According to r2SCAN+rVV10, tetragonal SrMgPdSi2 (space group I-4m2) has a density of states within about 0.4 eV of the Fermi level of 0.324 states/eV per atom.
According to LDA, a substitutional F impurity at the O site (F_O) in rhombohedral LaCuO3 (1 in 24) has a density of states within about 0.4 eV of the Fermi level of 0.261 states/eV per atom.
According to HSE06, a substitutional N impurity at the O site (N_O) (next to 1 Mn and 2 Ti) in monoclinic TiMnO4 (space group P21/c) (1 in 24) has a lattice constant a of 5.345 Å, a lattice constant b of 4.499 Å, a lattice constant c of 5.336 Å, a mean distance from the doped site to its 3 nearest neighbours of 1.971 Å and a change in volume per atom of 0.605 %.
At the PBEsol level, orthorhombic La2Pd2ZnSn (space group Pmc21) shows a density of states within about 0.4 eV of the Fermi level of 0.618 states/eV per atom, a shear modulus (Hill average) of 21.05 GPa, a Young's modulus (Hill average) of 58.31 GPa, a highest zone-centre vibration of the computed cell of 167.6 cm⁻¹, an energy of mixing from LaPdZn and LaPdSn in the Pnma structure of 15.56 meV/atom and a Poisson's ratio (Hill average) of 0.385.
According to HISS, the (001) surface of Mo4AlS8 (space group I-4m2) (4.8 Å film) (remark: doubtful: the k-points may have missed a band edge, or a crossing of bands) has a calculated band gap of 1.20 eV.
According to PET-OMAD-S (machine-learned potential), CdSnBi2 (space group I-42d) has an elastic constant C44 of 15.03 GPa, a Poisson's ratio (Hill average) of 0.359, a longitudinal speed of sound in a polycrystal of 2.647 km/s, a transverse speed of sound in a polycrystal of 1.242 km/s and an elastic Debye temperature of 124.4 K.
According to PET-MAD-S 1.6 (machine-learned potential), monoclinic Au2AlGaGe2Se8 (space group C2) has a formation energy of -0.42 eV per atom.
According to PBEsol, a substitutional Pb impurity at the Na site (Pb_Na) in tetragonal CsRbNa2Se2 (space group P4mm) (1 in 8) has a net spin moment of the cell of 1 μB and a largest spin moment on one atom of 0.229 μB.
According to r2SCAN, rhombohedral In2Ga5As6Sb (space group R3m) has a lattice constant a of 4.145 Å and a lattice constant c of 71.23 Å.
At the HISS level, a substitutional Si impurity at the Ge site (Si_Ge) in hexagonal Ca2Cu3Ge (space group P63/mmc) (1 in 6) shows a density of states within about 0.4 eV of the Fermi level of 0.325 states/eV per atom.
According to HSE06, a (1 0 0)-oriented monoclinic Pb3SSe2 surface (space group P21/m) (14.8 Å film) has a calculated band gap of 1.25 eV.
At the r2SCAN+rVV10 level, gold shows a density of states within about 0.4 eV of the Fermi level of 0.273 states/eV per atom.
At the r2SCAN+D4 level, a substitutional Li impurity at the Ag site (Li_Ag) (site 3 of 3) in tetragonal Ag5Cu2 (space group I4/mmm) (1 in 25) (remark: doubtful: it includes the strain energy of another functional's geometry) shows a substitution energy of -0.38 eV.
According to PBEsol, Au substituting for Zn (5-fold site) in CaPdZn2Ge (space group C2) (1 in 10) (remark: doubtful: it relaxed to a cell whose proportions differ from the given one's by over 8%) has a density of states within about 0.4 eV of the Fermi level of 0.464 states/eV per atom.
According to PBEsol, monoclinic InMnI3 (space group C2/m) (remark: not the ground state) has a lattice constant a of 13.65 Å, a lattice constant b of 10.37 Å, a lattice constant c of 5.336 Å, a density of 4.840 g/cm³, a mean distance to the nearest neighbour of 2.779 Å and a β of the conventional cell of 90.45 °.
According to MACE-MPA-0+D3(BJ) (machine-learned potential), a two-dimensional structure of monoclinic GeSbSe (space group C2/m) (1 layer) has a formation energy of 0.05 eV per atom.